## YLuH2O2S2 (space group Pm), +2.4% biaxial strain in the (001) plane, other dimensions held
HSE06+BSE results
R at 589 nm: 15.61 %
n(589 nm): 2.306

## ReCoGe (space group P-62m)
PET-OMat-S (machine-learned potential) results
formation energy per atom: 0.11 eV/atom

## Cu2HgTiS2Se2 (space group No. 42)
PBEsol results
atomic volume: 21.2 Å³ per atom

## Ti5CoSi2 (space group P-4m2)
PBEsol results
DOS near E_F (about ±0.2 eV): 1.245 states/eV per atom
shear modulus (VRH average): 57.63 GPa
Hill-averaged Young's modulus: 153.7 GPa
C11: 242.4 GPa
C12: 116.7 GPa
C13: 84.94 GPa

## BaPbIrGe2 (space group I4mm)
HSE06 results
remark: without LO-TO splitting
highest phonon wavenumber at q = 0 (without LO–TO splitting): 213 cm^-1

## hcp Co (space group P63/mmc), spins up-up-down-down
AM05 results
magnetic moment: 0.00 μB/atom
measured: Co (P63/mmc): saturation moment per atom = 1.72 μB (from saturation magnetisation)

## Fe9Mo3Co2 (space group Amm2), at 5 GPa
EAM (force field) results
atomic volume: 12.0 Å³ per atom

## LiBi4Nb3O14 (space group No. 15)
r²SCAN+D3(BJ) results
lowest optical phonon frequency at Γ (imaginary shown as negative): 45.08 cm^-1
mean electronic dielectric constant ε_∞: 5.797
polarization-averaged long-wavelength refractive index: 2.408

## VPdGa (space group No. 194)
r²SCAN+rVV10 results
remark: not the ground state; doubtful
DOS near E_F (about ±0.2 eV): 0.980 states/eV per atom

## Li4CoSn2S7 (space group No. 5)
r2SCAN results
CBM effective mass: 1.36 m₀

## CuPtCo2O4 (space group P2/m)
SevenNet-l3i5 (machine-learned potential) results
remark: without LO-TO splitting
highest phonon wavenumber at q = 0 (without LO–TO splitting): 690 cm^-1

## Sc2In3Al2N7 (space group No. 107), on the lattice of Sc2In3Ga2N7
GW (G0W0@r²SCAN) results
calculated VBM–CBM gap: 1.19 eV

## GeBiSbS4, sheet
r2SCAN results
CBM depth below vacuum: 4.96 eV

## AlIn2N2P (space group No. 44)
r2SCAN results
mass density: 5.249 g cm⁻³
average nearest-neighbor distance ⟨d_NN⟩: 2.060 angstrom
lattice parameter a: 3.643 angstrom
unit-cell parameter b: 10.51 angstrom
cell parameter along the c axis: 5.214 angstrom
⟨d_NN⟩ (In site, 3-fold coordination): 2.200 angstrom

## AgZnGaS3 (space group No. 8), +1% biaxial strain in the (001) plane
r²SCANh results
calculated smallest direct gap: 1.861 eV

## AgCu2TiSe4 (space group I-42m)
r2SCAN results
atomic volume: 22.9 Å³ per atom

## CaSc2Ni (space group No. 123)
BEEF-vdW results
atomic volume: 23.7 Å³ per atom

## Cd3Mg3S2Se4 (space group No. 156), -3% uniaxial strain along [11-20]
PBEsol results
atomic volume: 25.7 Å³ per atom

## wurtzite HgTe
LDA results
lowest optical phonon frequency at Γ (imaginary shown as negative): 16.92 cm^-1

## Cs2H2Te (space group No. 15), -1% biaxial strain in the (010) plane
r2SCAN results
remark: doubtful
directional harmonic mean hole mass ⟨1/m_h*⟩⁻¹: 2.117 m₀

## Mg4SnSiO8 (space group No. 156)
r2SCAN results
calculated smallest direct gap: 3.685 eV

## MnCrB4 (space group No. 191)
MS-PBEl results
remark: doubtful
formation energy per atom: -0.29 eV/atom

## ScGeBiTe4, free-standing 2D crystal, +1.5% biaxial strain in its plane
r2SCAN results
CBM effective mass: 0.51 m₀

## ε-Ti2N (space group P42/mnm), -1.2% biaxial strain in the (100) plane
HSE06 results
E_strain: 3.307 meV/atom
average of the two in-plane principal stresses (tension taken as positive): -3.778 GPa